Simulation summary

Task: estimate the r2SCAN result for CdMnAu2 (Fm-3m).
Answer: formation enthalpy -0.25 eV per atom

Q: What does rVV10 give for C6H12N2O8 (P-1) (at 4 GPa)?
A: The theoretical direct band gap is 3.833 eV.

Task: estimate the r2SCAN result for PuSe2 (P4/nmm, tetragonal) (under biaxial strain of +1.5% in the (001) plane).
Answer: magnetic moment 1.63 μB per atom

Task: estimate the PBEsol result for Ga2MnO8Sb (Cmmm, orthorhombic) (pressurized to 15 GPa).
Answer: average volume per atom 9.6 Å³ per atom

Q: What does HSE06 give for FeO6Sb2Sr (R3, rhombohedral)?
A: The magnetic moment is 0.40 μB per atom.

Task: estimate the mTASK result for Rb2SiH6 (Fm-3m).
Answer: me* 0.48 m_e

Task: estimate the SG4 result for BrNa6O5P (F-43m, cubic).
Answer: VRH Poisson's ratio 0.328, polycrystalline longitudinal sound velocity 4.849 km s⁻¹, speed of sound (shear waves, polycrystal) 2.451 km s⁻¹ and θD^el 323.5 K

Task: estimate the PET-OMAD-S (machine-learned potential) result for Ca2Ir4Sn3Zn (P-4m2, tetragonal).
Answer: bulk modulus 115 GPa

Q: What does TM give for C8Si6TaV (Pm, monoclinic)?
A: The magnetic moment is 0.06 μB per atom.

Task: estimate the r2SCAN+D3(BJ) result for C4Br2F6Te (C2/c) (at 4.5 GPa).
Answer: theoretical direct band gap 2.417 eV

Q: What does optB88-vdW give for Y4IrTe3 (I4/mmm) (remark: doubtful: it includes the strain energy of another functional's geometry)?
A: The relative energy vs. Cmmm ordering is 188.6 meV/atom.

Task: estimate the PBEsol result for B19 AuTi.
Answer: largest Ti–ligand distance in the first coordination shell 2.928 Å